## monoclinic Ge$_3$Si$_3$P$_4$As$_2$ in Cm, 2D sheet, 1L nanosheet
HSE06@PBE results
remark: doubtful
electron affinity (EA): 3.58 eV

## AgGaAsBr in Cc, (010) surface, 12.5 Å film
PBEsol results
electron affinity (EA): 4.20 eV

## BN, Ge substituting for N in a sheet, 1 in 16
PBEsol results
electron affinity (EA): 4.71 eV

## orthorhombic HInO$_2$(100) slab in Pmn2$_1$, film thickness 11.7 Å
r2SCAN results
electron affinity (EA): 4.37 eV

## monoclinic BeZnSTe(010) slab in Cm, film thickness 5.8 Å
HSE06@PBE results
electron affinity (EA): 3.77 eV

## trigonal InGaP$_2$(11$\bar{2}$0) slab in P3m1, film thickness 4.0 Å
HSE06@PBE results
electron affinity (EA): 3.51 eV

## rhombohedral MoS$_2$, 2D sheet, N = 2 layers
r2SCAN results
remark: doubtful
electron affinity (EA): 4.21 eV
experimental value: MoS2 (P63/mmc): electron affinity 4 eV

## Al3BN4, sheet
PBEsol results
electron affinity (EA): 2.27 eV

## monoclinic InGaPAs(010) slab in Cm, film thickness 10.3 Å
HSE06@PBE results
electron affinity (EA): 3.85 eV

## monoclinic InAl$_2$PAs$_2$(010) slab in Cm, film thickness 8.1 Å
PBE+D4 results
electron affinity (EA): 3.99 eV

## wurtzite BP in P63mc, (10-10) surface, 11.0 Å film
HSE06+D3(BJ) results
electron affinity (EA): 4.16 eV

## RbAlO2 in Pna21, (100) surface, 8.5 Å film
PBE results
electron affinity (EA): 0.81 eV

## Ga$_6$Te$_3$Se$_2$S, 2D sheet
LDA results
remark: doubtful
electron affinity (EA): 3.91 eV

## monoclinic Bi$_3$SbTe$_6$ in Pm, 2D sheet, 1L nanosheet
PBE+D3(BJ) results
electron affinity (EA): 4.27 eV

## monoclinic Ba$_2$BiTaO$_6$(010) slab, film thickness 9.0 Å
AM05 results
electron affinity (EA): 3.11 eV

## tetragonal Sc$_4$InN$_5$(110) slab in I4/mmm, film thickness 9.1 Å
PBE results
electron affinity (EA): 2.95 eV